First-principles data

Q: What does DFT (r2SCAN) give for Ba2UOsO8 (space group P-1)?
A: The average Ba Bader charge is 1.66 e, the average U Bader charge is 2.95 e, the average Os Bader charge is 2.47 e and the average O Bader charge is -1.09 e.

Q: What does r2SCAN+rVV10 give for tetragonal ordered Mg0.2Hg0.8S (space group I-4m2)?
A: The average Mg Bader charge is 1.68 e, the average Hg Bader charge is 0.59 e and the average S Bader charge is -0.81 e.

Q: What does r2SCAN+rVV10 give for orthorhombic ordered Mg0.5Cd0.5Te (space group Amm2)?
A: The average Mg Bader charge is 1.61 e, the average Cd Bader charge is 0.54 e and the average Te Bader charge is -1.08 e.

Task: estimate the DFT (r2SCAN) result for trigonal Ta6C5 (space group P3_112).
Answer: average Ta Bader charge 1.69 e and average C Bader charge -2.03 e

Q: What does r2SCAN+rVV10 give for monoclinic LaBaCl5 (space group C2/c)?
A: The average Ba Bader charge is 1.65 e, the average La Bader charge is 2.13 e and the average Cl Bader charge is -0.76 e.

Q: What does DFT (r2SCAN) give for tetragonal Al2Co2Fe2TiHf (space group P-4m2)?
A: The average Hf Bader charge is 1.41 e, the average Ti Bader charge is 1.38 e, the average Fe Bader charge is -1.41 e, the average Co Bader charge is -1.67 e and the average Al Bader charge is 1.68 e.

Task: estimate the DFT (r2SCAN) result for Sr2ScZrO6 (space group C2/m).
Answer: average Sr Bader charge 1.63 e, average Sc Bader charge 2.10 e, average Zr Bader charge 2.63 e and average O Bader charge -1.33 e

Task: estimate the DFT (r2SCAN) result for double perovskite ErBa2SbO6.
Answer: average Ba Bader charge 1.58 e, average Er Bader charge 2.18 e, average Sb Bader charge 3.05 e and average O Bader charge -1.40 e

Task: estimate the DFT (r2SCAN) result for tetragonal Ni3Co5 (space group I-4m2).
Answer: average Co Bader charge 0.10 e and average Ni Bader charge -0.17 e

Q: What does DFT (r2SCAN) give for tetragonal In4La9 (space group I4/m)?
A: The average La Bader charge is 0.79 e and the average In Bader charge is -1.76 e.

Task: estimate the DFT (r2SCAN) result for orthorhombic InPdAgO4 (space group Imma).
Answer: average Ag Bader charge 0.73 e, average Pd Bader charge 1.45 e, average In Bader charge 1.93 e and average O Bader charge -1.03 e

Task: estimate the r2SCAN+rVV10 result for monoclinic In2Sr3Cl8 (space group C2/m).
Answer: average Sr Bader charge 1.62 e, average In Bader charge 0.82 e and average Cl Bader charge -0.81 e